| Crystal | Space group | Case | Functional | Remark | Result |
|---|---|---|---|---|---|
| clean GaN(10-10) | - | reaction Mg(C5H5)2(g) → MgC5H5* + C5H5* (dissociative adsorption; MgC5H5 goes to the N atom and C5H5 to the Ga atom) at two top atoms that face each other across a trough (bare Ga and bare N), 1.32 nm² cell | r²SCAN+rVV10 | this method missed its lab check on barriers; a higher saddle may lie on the way; a lower path may exist; crowded by its periodic images; the saddle covers only a later part of the step; the saddle covers only part of the step | activation energy of the reverse reaction 0.18 eV |
| bare monoclinic HfO2(-111) | - | surface Hf atom (bonded to 6 O, and to Br of the adsorbate; 1.3 Å below the adsorbate-free surface's top heavy atom; one of 4 alike) beside reacted SiBr4 (split into Br3Si (on Hf and O) and Br (on Hf)), coverage 0.76 per nm² | HSE06 ΔSCF on r²SCAN+rVV10 geometries | its lab check passed, but had no case like this; its calibration, in a metal, may not carry over; other products may be lower; less sure for a transition metal in a compound | binding energy E_b of the hafnium 4f7/2 level with respect to the vacuum level of the surface without adsorbates (calibrated to one measured line) 21.55 eV |
| (10-14)-oriented MnCl2 surface | - | reaction Mn* + NMe3(g) → Mn(NMe3)* at a top Mn atom (originally bonded to 5 Cl), 1.58 nm² surface cell | rev-vdW-DF2//r²SCAN+rVV10 | not checked against measurements | ligand uptake energy (negative = exothermic) -1.04 eV |
| hydroxylated m-ZrO2(001) (7.5 bridging OH/nm²) after adsorption of 1.9 HCl/nm² | - | 1.07 nm² surface cell | r²SCAN+rVV10 | - | pre-modification mean Bader charge of surface Zr that becomes bonded to 1 added Cl 2.65 e; post-modification mean Bader charge of surface Zr bound to 1 added Cl 2.68 e; average backbond length to O before the modification for surface Zr bound to 1 of the added Cl (intact backbonds only) 2.110 Å; d_bb(Zr–O), mean over intact back bonds, after modification, surface Zr bonded to 1 added Cl 2.145 Å |
| Ga-Zn-O in the amorphous phase (Ga:Zn at. ratio 1:1) | - | Zn atom (neighbours O at 1.87, 1.96 and 1.96 Å; nearest metal Zn at 2.91 Å; 2.21 Å from the defect) at an O vacancy holding one H (charge 0; as H on metal; the missing O was bonded to 2 Ga and 2 Zn; nearest metals Ga at 1.7 Å, Ga at 1.9 Å, Zn at 2.2 Å, Zn at 2.4 Å and Zn at 3.5 Å) | LAK on r²SCAN geometries | a learned potential made the glass; this form is never the stable one in HSE06 | s-projected atomic spin population (PAW sphere) 0.011 electrons; on-site p spin magnetisation within the PAW radius 0.024 electrons; l = 2 spin population in the atom's PAW augmentation sphere 0.020 electrons |
| MgO | Fm-3m | Nb on Mg's site, charge +3, atom: O with 1 Nb at 1.99 Å and 5 Mg at 2.18 to 2.29 Å, 2.0 Å from the defect | PBEsol ΔSCF on r²SCAN geometries | such values missed their lab check | O 1s core-level shift (CLS) referenced to the ideal bulk crystal 2.18 eV |
| the transition state of the gas-phase ligand exchange SiH(OCH3)3 + AlH3 → SiH2(OCH3)2 + AlH2(CH3O) | - | singlet path | ωB97X-D3(BJ) | - | imaginary frequency ν‡ (absolute value) 75 cm-1; r(Si–Al) for the extra bond linking the two reactants 2.85 Å; Mayer bond index of the additional Si–Al bond joining the two reactants 0.16; net Hirshfeld charge on the first reactant moiety -0.03 e |
| missing O atom near the interface of noncrystalline SiO2 with the β-Ga2O3(-201) surface | - | site with 4 Ga nearest neighbours, 6.1 Å into β-Ga2O3 from interface 2 | TASK | one site in one model; not converged with the cell's size; an unsure charge correction; the same calculation in HSE06 missed its lab check | (+2/0) charge transition level above the VBM of β-Ga2O3 2.53 eV |